PBE0-D3(BJ) gives the gas-phase reaction ReI2 → ReI + I a Re-I bond length to the leaving ligand in the reactant of 2.604 Å, a total WMBO to the leaving ligand of 0.83, a compliance-based force constant of the bond that breaks of 183 N/m, a q$_{Bader}$(LG), reactant (LG = leaving group) of -0.42 e and an electronic dissociation energy to unrelaxed fragments of 361 kJ/mol.
PBE0-D3(BJ) gives the gas-phase reaction ReI5 → ReI4 + I a Re-I bond length to the leaving ligand in the reactant of 2.653 Å, a total WMBO to the leaving ligand of 0.85, a compliance-based force constant of the bond that breaks of 130 N/m, a q$_{Bader}$(LG), reactant (LG = leaving group) of -0.29 e and an electronic dissociation energy to unrelaxed fragments of 239 kJ/mol.